DFT results

crystal & space group & system & functional & DOS within ~0.4 eV of E$_{F}$ [states/eV per atom] \\
\hline
FeCo2S4 & I41/amd & Cu substituting for Fe, 1 in 4 & AM05 & 0.700 \\
trigonal B$_{3}$N$_{2}$As & #156 & neutral boron-on-arsenic antisite (site 1 of 2), cell size N$_{atoms}$ = 48 & r2SCAN meta-GGA & 0.061 \\
trigonal HfY$_{2}$N$_{3}$ & #164 & zirconium-on-hafnium substitution, 1 in every 4 substituted & DFT (PBEsol) & 0.185 \\
4H hexagonal silver & - & hafnium substitutional (site 1 of 2), 1 in every 36 substituted & HSE03 & 0.273 \\
tetragonal Ti$_{2}$Hf$_{2}$CN$_{3}$ & #123 & oxygen-on-carbon substitution, 1 in every 4 substituted & DFT (PBEsol) & 0.365 \\
trigonal Sn$_{4}$Ag$_{9}$Au$_{3}$ & #156 & - & r2SCAN+SOC & 0.332 \\
monoclinic Mo$_{3}$Ta$_{2}$S$_{10}$ & #8 & - & r2SCAN+SOC & 0.320 \\
orthorhombic Pd$_{3}$Sr$_{2}$P$_{3}$ & #71 & barium-on-strontium substitution (next to 6 P and 8 Pd), 1 in every 8 substituted & DFT (PBEsol) & 0.384 \\